First-principles data

bond scission of adsorbed CF<sub>2</sub>C(O)O that gives CFC(O)O* and F* on copper (111) by rev-vdW-DF2 => breaking C-F bond distance at the TS 2.15 Å, imaginary frequency of the transition state (magnitude, rigid slab) 194 1/cm, net Bader charge of the adsorbate at the transition state -1.29 e, ZPE correction to the forward barrier -0.06 eV